Compound	Symmetry	System	Method	Result
LiBeN	P21/c	interstitial Be, in the growth that favours it most	r²SCAN with HSE06 band edges	energy of formation for net charge +2 with the electron chemical potential at the VBM -2.51 eV
PbTe3	P4/nmm	(110) facet, terminated by PbTe3 over PbTe3	r²SCAN+rVV10	WF 4.5 eV